First-principles data

Formula, Symmetry, System, Method, Result
Ti3S, No. 63, compare: mixture, RPBE, RPBE equilibrium volume 15.50 A^3/atom; energy of formation E_f at the RPBE level -0.756 eV per atom
HfCo2B2, No. 139, compare: mixture, RPBE, RPBE equilibrium volume 10.38 A^3/atom; energy of formation E_f at the RPBE level -0.648 eV per atom
Ni3In2Se2, R-3m, compare: mixture, RPBE, RPBE equilibrium volume 18.38 A^3/atom; energy of formation E_f at the RPBE level -0.266 eV per atom; highest RPBE on-site magnetic moment 0.00 Bohr magnetons
Ti2SiN, No. 194, compare: mixture, RPBE, RPBE equilibrium volume 12.62 A^3/atom; energy of formation E_f at the RPBE level -1.101 eV per atom
IrSb, P63/mmc, compare: mixture, RPBE, RPBE equilibrium volume 20.33 A^3/atom; energy of formation E_f at the RPBE level -0.156 eV per atom